DFT results

## Y4ZnGa3 in Pmm2, Li substituting for Ga (site 3 of 3), 1 in 12
DFT-r2SCAN results
electronic density of states near the Fermi level (within about 0.4 eV): 0.881 states/eV per atom

## BaIrGa2 in P63/mmc, Zn substituting for Ga, 1 in 16
r²SCAN+rVV10 results
electronic density of states near the Fermi level (within about 0.4 eV): 0.644 states/eV per atom